[GGA-PBE] Ba₃DyFeS₆ (barium dysprosium iron sulfide) [R-3c]: formation energy per atom = -2.0 eV per atom
[GGA-PBEsol] ordered Ta₀.₇₅Nb₀.₂₅C [Cmmm]: formation energy per atom = -0.7 eV per atom
[GGA-PBE] ordered Hf₀.₇₅Zr₀.₂₅N [Cmmm]: formation energy per atom = -1.8 eV per atom
[r²SCAN] CdPb₃Cu₂O₆ (cadmium lead copper oxide) [P4mm] (remark: doubtful: it includes the strain energy of another functional's geometry): formation energy per atom = -1.0 eV per atom